Simulation summary

When a (100)-oriented TiSiSb surface in P4/nmm, #129 (10.8 Å film) is calculated with WC (remark: doubtful: it includes the strain energy of another functional's geometry), the γ_surf is 1.6 J/m².
When the (0001) surface of Pt3Sn in P63/mmc (6.9 Å film) is calculated with r²SCAN+D3(BJ)+SOC, the γ_surf is 1.6 J/m².
When a (001)-oriented RuRh5Al6 surface in Immm, #71 (18.9 Å film) is calculated with r²SCAN+D3(BJ)-ATM, the γ_surf is 2.5 J/m².
We ran WC on a (010)-oriented RhBi2 surface in P21/c, #14 (13.6 Å film) (remark: doubtful: it includes the strain energy of another functional's geometry) and found that its γ_surf is 0.9 J/m².
When the (010) surface of HfNiP in Pnma (3.7 Å film) is calculated with SevenNet-0 (machine-learned potential), the γ_surf is 1.8 J/m².
We ran MACE-MPA-0+D3(BJ) (machine-learned potential) on a (001)-oriented samarium oxyfluoride surface in Pnma, #62 (3.4 Å film) and found that its γ_surf is 0.8 J/m².
We ran DFT (r2SCAN) on a (010)-oriented ScTiIr surface in Pnma, #62 (8.6 Å film) and found that its γ_surf is 1.9 J/m².
When a (100)-oriented Ga7Al3 surface in C2/m, #12 (7.4 Å film) is calculated with HSE12s (remark: doubtful: it includes the strain energy of another functional's geometry), the γ_surf is 0.7 J/m².
We ran WC on a (10-10)-oriented BaTlSb surface in P63mc, #186 (4.2 Å film) (remark: doubtful: it includes the strain energy of another functional's geometry) and found that its γ_surf is 0.7 J/m².
When a (11-20)-oriented B4PAsSb2 surface in R3m, #160 (5.2 Å film) is calculated with r²SCAN+SOC (remark: doubtful: it includes the strain energy of another functional's geometry), the γ_surf is 1.3 J/m².
When a (10-11)-oriented Pd7Ag6 surface in R-3m, #166 (4.4 Å film) is calculated with PET-MAD-S 1.6 (machine-learned potential), the γ_surf is 1.3 J/m².
We ran DFT (r2SCAN) on the (11-20) surface of Zr3NbGa2C2 in P3m1 (4.9 Å film) and found that its γ_surf is 2.1 J/m².